Simulation summary

| Compound | Symmetry | System | Theory | Result | experimental value |
|---|---|---|---|---|---|
| LaYAl2O6 | P4/mmm | - | SevenNet-l3i5 (machine-learned potential) | lowest optical phonon frequency at Γ (imaginary shown as negative) -77.66 cm-1 | - |
| nickel orthotellurate | R3 | (0001) in-plane biaxial strain of +2% | PBE | magnetization M 0.20 μB per atom | - |
| tin dioxide | Fd-3m | - | GLLB-SC | calculated minimum vertical band gap 4.560 eV | SnO2 (P42/mnm): band gap = 3.6 eV (n-type) |
| TaWMo2Si8 | Cmm2 | - | PBEsol | average DOS within approximately ±0.4 eV of the Fermi level 0.239 states/eV per atom | - |